| Compound | Symmetry | System | Theory | Result |
|---|---|---|---|---|
| AuS | C2/m | - | r2SCAN+rVV10 and r2SCAN | strongest infrared line 326 cm-1; strongest infrared line's intensity 147 km/mol; total infrared intensity 160 km/mol; highest polar longitudinal frequency 346 cm-1 |
| CdGaON | Pca2_1, No. 29 | for T = 600 K | DFT (r2SCAN) | lattice thermal conductivity 6.3 W/(m K); isotopically pure lattice thermal conductivity 6.4 W/(m K); lattice thermal conductivity in 100 nm grains 4.0 W/(m K); lattice thermal diffusivity 2.2 mm²/s; isochoric heat capacity 2.87 MJ/(m³ K); heat capacity weighted anharmonic linewidth percent of frequency 2.2 |